Computed values

Calculations on a C atom (bonded to 3 H and C) of intact adsorbed EtSH on amorphous SiO2 after drying, with 1.4 free OH/nm² and exposed, strained Si centers (θ = 0.69 nm⁻²) with PBEsol ΔSCF on r2SCAN+rVV10 geometries (remark: not checked against measurements; one small patch, and a learned potential made the glass; the surface is metastable, as it has a lower form; at best metastable, as a reacted form is lower) yield a core-level C 1s binding-energy shift (relative to C bonded to 3 H and C in gaseous EtSH) of 0.35 eV.
With r2SCAN ΔSCF on r2SCAN+rVV10 geometries, we obtain for a C atom (in C11H13Hf; bonded to 3 H and Hf) of reacted HfCp2Me2 (split into C11H13Hf (on O) and CH3 (on Ru)) on (2×2)-O/Ru(0001) (0.25 ML, hcp hollow) (θ = 0.99 nm⁻²) (remark: not checked against measurements; other products may be lower) a core-level C 1s binding-energy shift (relative to C bonded to 3 H and Hf in gaseous HfCp2Me2, after adding the adsorbate-free surface's work function) of -0.57 eV, an initial-state part of the C 1s shift (relative to C bonded to 3 H and Hf in gaseous HfCp2Me2, after adding the adsorbate-free surface's work function) of 1.36 eV and a final-state (screening) part of the C 1s shift (relative to C bonded to 3 H and Hf in gaseous HfCp2Me2, after adding the adsorbate-free surface's work function) of -1.93 eV.